Computed values

DD-PBE0 on HSE06 geometries gives Ti_Zr-La_Zr in monoclinic ZrO2 (charge -2, spin 1/2, about C1 symmetry, nucleus: La with 7 O at 2.27 to 2.48 Å, part of the defect, 3.8 Å from the atom with the most spin) (remark: hardly checked against measurements for such a metal; the isotropic part lacks core polarization) an isotropic hyperfine constant a_iso of ¹³⁹La of 5.75 MHz and a lanthanum-139 axial hyperfine parameter b (with A∥ = a + 2b) of 0.54 MHz.
r²SCAN+rVV10 gives the reaction Hf(CH3)4* → Hf vacancy + Hf(CH3)4(g) at a top Hf atom (originally bonded to 6 F) on (-111) HfF4 surface (surface area of 1.78 nm² per cell) (remark: not checked against measurements) an energy change on desorption of the etch product of 1.51 eV.
HSE06 on r²SCAN geometries predicts that an In atom (bonded to 6 O; to 5 O without the defect; 3.93 Å from the defect) at an O vacancy (charge +2; the missing O was bonded to 3 In and 1 Ga; nearest metals In at 2.4 Å, In at 2.4 Å, Ga at 2.5 Å, In at 2.6 Å and Ga at 3.1 Å) in indium gallium oxide (amorphous, 1 In per 1 Ga) (remark: such values missed their lab check, which had only other elements; a learned potential made the glass; includes a lasting rearrangement of the glass) has a ¹¹⁵In nuclear quadrupole coupling constant (C_Q) of -294 MHz.
r²SCAN gives an O atom (bonded to 3 Ga; 3.78 Å from the defect) at an O vacancy (charge +2; the missing O was bonded to 1 In and 2 Ga; nearest metals Ga at 2.4 Å, In at 2.5 Å, Ga at 2.5 Å, In at 3.1 Å and Ga at 3.6 Å) in indium gallium oxide (amorphous, 1 In per 2 Ga) (remark: such values missed their lab check; a learned potential made the glass; includes a lasting rearrangement of the glass) a C_Q(¹⁷O) of 6.76 MHz and a quadrupole asymmetry parameter η of 0.28.
optB88-vdW//rev-vdW-DF2 gives the reaction TiCpCl3* → TiCl3* + (Cp)* on Al-terminated γ-TiAl(110) precovered with 6.6 H per nm² (in-plane cell area 1.37 nm²) (remark: the same calculation in rev-vdW-DF2 missed its lab check on clean surfaces' barriers; counts from the reactant's rearranged layer; the top may be too high, as its layer is in a higher form than the reactant's; DFT didn't follow the whole path; it binds differently on the clean surface; the clean surface's value is doubtful) a coverage-induced shift of the transition-state energy from its clean-surface value, both relative to the gas phase of -0.90 eV.
HSE06-D3(BJ)//r²SCAN+rVV10 predicts that the etch step (*C)3CF + HF(g) → (*C)2CF2 + *CH (HF breaking the C-C back bond) on 1 ML F on diamond(111), i.e. one F atom per top-layer C atom (simulation cell of 0.88 nm²) (remark: r2SCAN+rVV10 missed its lab check on barriers) has an activation barrier relative to the adsorbed reactants of 10.35 eV, a transition-state energy minus the sum of the isolated reactant energies of 10.28 eV, an Ea,rev of 2.09 eV and an overall energy barrier (largest rise from any state to a later one) of 10.35 eV.
r²SCAN ΔSCF on r²SCAN+rVV10 geometries gives a surface O atom (bonded to 3 La, and to Al of the adsorbate; 0.3 Å below the adsorbate-free surface's top heavy atom) beside the adsorbed product of the step O-H* + AlCl3 → O-AlCl2* + HCl on hydroxylated hexagonal La2O3(0001) (10.0 OH/nm²) (coverage 0.83 × 10¹⁴ cm⁻²) (remark: its lab check passed, but had no case like this; one of several forms of this termination; the surface is metastable, as it has a lower form; the product may have lower forms; a little less sure, as it converged slowly) an O 1s binding energy (referenced to the vacuum level of the adsorbate-free surface, calibrated to one measured line) of 532.90 eV.
RPBE//rev-vdW-DF2 gives bond cleavage in adsorbed CH2CCH yielding CHCCH* + H* on the Mo/Si termination of tetragonal MoSi2(110) (remark: not checked against measurements) a reaction energy for separately adsorbed reactants and products of 0.36 eV.
r²SCAN gives an O atom (bonded to 3 In and 1 Zn; 2.94 Å from the defect) at an O vacancy (charge 0; the missing O was bonded to 2 In and 2 Zn; nearest metals In at 1.7 Å, In at 2.0 Å, Zn at 2.1 Å, Zn at 2.5 Å and In at 3.6 Å) in indium zinc oxide (amorphous, 1 In per 1 Zn) (remark: such values missed their lab check; a learned potential made the glass) a C_Q(¹⁷O) of -2.56 MHz and a quadrupole asymmetry parameter η of 0.56.
r²SCAN predicts that an O atom (bonded to 1 Ga and 2 Zn; 3.94 Å from the defect) at an O vacancy (charge +2; the missing O was bonded to 1 Ga and 2 Zn; nearest metals Zn at 2.4 Å, Ga at 2.4 Å, Zn at 3.0 Å, Zn at 3.2 Å and Zn at 3.5 Å) in gallium zinc oxide (amorphous, 1 Ga per 2 Zn) (remark: not checked against measurements; a learned potential made the glass; without the cell's charged background, about 0.2 eV higher per unit of positive charge; with the core hole its sign may differ) has an initial-state ΔBE(O 1s) vs. the O mean in the defect-free film of -0.73 eV and a defect-induced initial-state shift in the O 1s binding energy of the same atom of -0.27 eV.
DD-RSH-CAM predicts that an Au_In center in cubic ordered In0.25Al0.75As (space group No. 215) (chemically ordered alloy) has a lowest charge state that is stable of -2 e.
rev-vdW-DF2 predicts that the Ir(211) surface reaction Ir(cyclo[C(CH2)CHCHCHCH])* → Ir* + cyclo[C(CH2)CHCHCHCH]* in the presence of 3.7 O per nm² (in-plane cell area 1.09 nm²) (remark: this method missed its lab check on clean surfaces' barriers; the barrier may be far too high, as the path may not begin at the reactant's lowest pose; the layer rearranges into a higher form than its reference, and a lower one may exist; the clean surface was searched harder than the layer; DFT didn't follow the whole path; it binds differently on the clean surface) has a coverage-induced shift of the transition-state energy from its clean-surface value, both relative to the gas phase of 1.67 eV.